Al$_{5}$InGa$_{2}$Te$_{2}$Se$_{6}$ [Pm] | SCAN+rVV10 (remark: doubtful: it includes the strain energy of another functional's geometry) | energy of mixing from In3GaTeSe3 and Al3GaTeSe3 in the R3m structure: -3.350 meV/atom